Simulation summary

adsorbed CH<sub>3</sub>CN on Si-terminated CoSi<sub>2</sub>(111)
functional: optB88-vdW//rev-vdW-DF2
remark: the same calculation in rev-vdW-DF2 missed its lab check on binding energies
G<sub>ads</sub> (harmonic), 10 Pa, 200 °C: 0.11 eV
G<sub>ads</sub> (harmonic), 10 Pa, 300 °C: 0.37 eV
G<sub>ads</sub> (harmonic), 10 Pa, 400 °C: 0.63 eV

an isolated pair of neutral Ne and La atoms, lowest electronic state found, the interaction energy over the bare nuclei's repulsion
functional: scalar-relativistic r2SCAN
remark: not checked against measurements; r2SCAN's free La atom has a configuration that isn't the lowest in CCSD(T)
screening function Φ(R = 2.6 Å): 6.45e-05
screening function Φ(R = 2.8 Å): 3.67e-05
screening function Φ(R = 3 Å): 2.25e-05

BiMe3 adsorbed on bare Cu(111), coverage 1.14 per nm², intact
functional: r2SCAN+rVV10
shortest bond length between an Bi atom of the adsorbate and an Cu atom of the surface: 2.82 Å

the reaction TaCp(NH)(CO)2* → TaCp(NH)(CO)* + CO* on N-terminated ε-TaN(10-11)
functional: r2SCAN+rVV10//rev-vdW-DF2
remark: this method puts whole depositions too far uphill
reaction energy for separately adsorbed reactants and products: -0.08 eV

Ge, substitutional iodine atom
functional: G₀W₀@r2SCAN + r2SCAN relaxation energies
remark: an unsure finite-size correction; a charge may not be stable; spin-orbit coupling matters here, and is left out; not converged with the cell's size; not checked against measurements
(2+/+) thermodynamic transition level above the valence band edge: 0.35 eV

atomic nitrogen adsorbed on Al<sub>3</sub>Sc(111) exposing both Al and Sc atoms
functional: r2SCAN+rVV10//rev-vdW-DF2
remark: the same calculation in rev-vdW-DF2 missed its lab check
E<sub>f</sub> (vs. NH<sub>3</sub>(g), H<sub>2</sub>(g)): -0.25 eV

single Ag atom on suspended pristine graphene, 2% biaxial tension applied, adsorption site, 72-atom periodic sheet
functional: r2SCAN+rVV10
work function on the side with the atom: 4.41 eV

a-In–Ga–Zn–O with cation ratio In:Ga:Zn = 2:1:1, In atom (bonded to 5 O at 2.02 to 2.45 Å), sample 7, generated by quenching, no defect introduced
functional: HSE06 on r2SCAN geometries
remark: such values missed their lab check, which had only other elements; a learned potential made the glass
¹¹⁵In quadrupolar coupling constant C_Q: -246 MHz

adlayer of MoCp on Mo/N-terminated β-Mo2N(001), cell cross-section 1.62 nm^2
functional: RPBE//rev-vdW-DF2
remark: not checked against measurements; lies above a mixture of thinner and denser layers in rev-vdW-DF2
E<sub>f</sub> per adsorbate at 1.2 nm⁻² (average, referenced to Mo(s), CH<sub>4</sub>(g) and H<sub>2</sub>(g)): 6.57 eV
E<sub>f</sub> per adsorbate at 2.5 nm⁻² (average, referenced to Mo(s), CH<sub>4</sub>(g) and H<sub>2</sub>(g)): 6.57 eV

one silicon atom incorporated on the nickel sublattice of NiAl at 0.2 Å below the Al/Ni-terminated (110) face
functional: RPBE on rescaled rev-vdW-DF2 geometries
remark: the same calculation in rev-vdW-DF2 missed its lab check on pure metals
incorporation energy of Si in place of Ni with respect to crystalline Si and ferromagnetic crystalline Ni: 0.81 eV
E<sub>segr</sub> from a like site at 4.2 Å depth to this site (negative if exothermic): -1.25 eV

one Sr atom on defect-free freestanding single-layer 1T-PtSe<sub>2</sub>
functional: rev-vdW-DF2 on r2SCAN+rVV10 geometries
remark: the same calculation in r2SCAN+rVV10 missed its lab check; may not be converged
E<sub>TS</sub> − E<sub>free</sub> atom for penetration through the sheet: 0.23 eV

CaSi<sub>2</sub> [R-3m, rhombohedral], silicon on the calcium site
functional: r2SCAN + dilute-defect thermodynamics
remark: not checked against measurements
E<sub>f</sub>^eff (300 °C, stoichiometric): 1.89 eV
effective formation energy at 300 °C with 0.2 at.% excess Ca: 4.85 eV
effective formation energy at 300 °C with 0.2 at.% excess Si: 0.41 eV